With GGA-PBEsol, we obtain for Y2ScAlN4 (R-3m, no. 166) (R3m ordered phase, 40% dissimilar pairs) an energy relative to the R3m ordering with 20% unlike pairs of -8.292 meV atom⁻¹.